Computed values

Q: What does rev-vdW-DF2 give for a 2D slab of ordered WSe1.5S0.5 [Cm, monoclinic] (number of layers: 2)?
A: The calculated smallest direct gap is 1.476 eV.

Task: estimate the HSE06@PBE result for ordered Si0.5Ge0.5 (11-20) [P3m1, trigonal] (H-terminated 7.8 Å slab).
Answer: calculated smallest direct gap 1.832 eV